{"compound": "H/Ge(111) at a coverage of one H on every top-layer Ge atom", "system": "etch step (*Ge)GeCl3 → *GeCl + GeCl2(g) (GeCl2 leaving; once the site has reacted with 2 HCl), 1.25 nm² supercell", "method": "r2SCAN+rVV10", "Ge-Cl distance at the transition state (a bond that the reaction forms) [Å]": 3.45, "germanium–chlorine separation in the transition state for the bond that breaks [Å]": 2.33, "TS bond distance of the Ge–Ge bond cleaved in the reaction [Å]": 3.90}